First-principles data

At the GGA-PBEsol level, ZrTiPSe2 (#10) shows a density of states within about 0.4 eV of the Fermi level of 0.397 states/eV per atom.
At the DD-RSH-CAM level, IrAsTe (#198) shows a calculated band gap of 1.27 eV.
According to GGA-PBEsol, BaSr2La4O9 (#146) has a formation energy of -3.11 eV per atom.
At the PET-OMAD-S+D3(BJ) (machine-learned potential) level, PCl3 (phosphorus(III) chloride) (#2) shows a lowest optical phonon at the zone centre (negative if imaginary) of 31.62 cm⁻¹.
At the GGA-PBEsol level, Na2Pd3O4 (#71) (+1% [001] uniaxial strain) shows a lowest optical phonon at the zone centre (negative if imaginary) of 74.68 cm⁻¹.
At the HSE level, TaRu5 (#189) shows a volume of 14.0 Å³ per atom.
At the GGA-PBEsol level, Cs4Sn3PbSb4 (P3m1) shows a bulk modulus of 22 GPa.
At the HSE06+D3(BJ) level, BrCl (bromine(I) chloride) (#63) (remark: doubtful: it relaxed to a cell whose proportions differ from the given one's by over 8%) shows a calculated band gap of 3.08 eV.
According to r2SCAN+D3(BJ), MgVPO2F8 (#8) (remark: without LO-TO splitting) has a highest zone-center phonon frequency of 1363 cm⁻¹.
At the HSE level, AlB3P2As2 (#156) ((0001) in-plane biaxial strain of -2%) shows a density of states within about 0.2 eV of the Fermi level of 0.161 states/eV per atom.
According to HSE06+D3(BJ), LaSBr (lanthanum sulfobromide) (#129) has a calculated band gap of 3.75 eV.
According to HISS, chalcopyrite silver indium ditelluride (under 0.5 GPa pressure) has a lowest optical phonon at the zone centre (negative if imaginary) of 33.29 cm⁻¹.
According to mBEEF, Mg2Cd4TeSSe4 (#12) has a volume of 22.8 Å³ per atom.
At the GGA-PBEsol level, Ru3P2 (#164) shows a lowest optical phonon at the zone centre (negative if imaginary) of 155.2 cm⁻¹.
At the HSE level, ScZrRuFe (#216) ((001) in-plane biaxial strain of -1.5%) shows a lowest optical phonon at the zone centre (negative if imaginary) of 204.4 cm⁻¹.
According to HSE, Cu2CdSiSe4 (Pmn21) (+2% uniaxial strain along [100]) has a calculated band gap of 1.54 eV.
According to GGA-PBEsol, TaRh2Al3 (P4mm) has a resistivity times mean free path, ρλ (along c) of 19.04 10⁻¹⁶ Ω m², a Poisson's ratio (Hill average) of 0.320, a longitudinal speed of sound in a polycrystal of 5.564 km/s, a transverse speed of sound in a polycrystal of 2.864 km/s and an elastic Debye temperature of 392.5 K.
According to HSE, Cd8S3Se5 (R3m) has a formation energy of -0.77 eV per atom.
According to rev-vdW-DF2, MoRu2Si (#123) (remark: doubtful: it includes the strain energy of another functional's geometry) has a formation energy of -0.28 eV per atom.
At the GGA-PBEsol level, RbScIn2Cl6 (#146) shows a formation energy of -1.61 eV per atom.
At the GGA-PBEsol level, CuAu-ordered GaAlN2 (P-4m2) (at 16 GPa) (remark: without LO-TO splitting) shows a highest zone-center phonon frequency of 748 cm⁻¹.
According to M08-SO, Li5NBr2 (#71) has a calculated band gap of 4.87 eV.
At the r²SCAN level, Cs2TeF4Br2 (#139) shows a mean electronic relative permittivity of 2.644, a long-wavelength refractive index (mean over directions) of 1.626 and a birefringence (extraordinary less ordinary index) of 0.328.
According to LDA, CuHf2Sb3 (#115) has a calculated band gap of 0.00 eV.